{"compound": "P_Ir at the Σ3 (112)[1-10] STGB in CsCl-type IrAl", "system": "one solute atom per 0.88 nm²", "method": "RPBE", "remark": "not checked against measurements", "segregation energy from a substitutional site in bulk IrAl (negative if bound) (most stable site) [eV]": -0.92}
{"compound": "S substituting for Ir at the metastable form of the coincidence interface of IrAl(110) with O-terminated α-quartz SiO2(0001)", "system": "substituting for Ir 0.4 Å from the interface plane, one solute atom per 1.27 nm², matched at 10:6 surface cells, rotated by 0°, SiO2 strained by 1.4% and -0.6%", "method": "r²SCAN", "remark": "not checked against measurements; an idealized interface, with no sites tried inside the SiO2; the partner has distorted; the clean interface may be only metastable; the host has moments that may be an artifact; the solute relaxes over 1 Å off that site", "segregation energy from a substitutional site in bulk IrAl (negative if bound) [eV]": -4.42}